Calculated properties

Cd₄HgSe₃Te₃Zn in Cm, monoclinic / PBEsol / mixing enthalpy with respect to Cm Cd₅ZnSe₃Te₃ and Cm Hg₅ZnSe₃Te₃: 5.428 meV atom⁻¹